PET-MAD-S 1.6 (machine-learned potential) run on In2TeS (space group Fdd2) finished: volume = 29.4 Å^3/atom
r2SCAN+rVV10 run on tin monoxide (SnO) (space group Cmce) finished: hole effective mass (harmonic mean over directions) = 0.714 mₑ
PBEsol run on wolframite-type scandium niobate, +2% biaxial strain parallel to (001) (remark: doubtful) finished: hole effective mass (harmonic mean over directions) = 2.363 mₑ
PBE+D3(BJ) run on CdI2-type TiBr2 (space group P-3m1), on the lattice of TiTe2 finished: DOS within ~0.2 eV of EF = 1.120 states/eV per atom, average Fermi velocity = 2.448 10⁵ m/s, isotropically averaged Drude plasma energy = 3.200 eV, bare in-plane plasma frequency ωp,ab = 3.897 eV, ρ × λ (directional average) = 15.41 10⁻¹⁶ Ω m², ρλ figure of merit for basal-plane transport = 10.45 10⁻¹⁶ Ω m²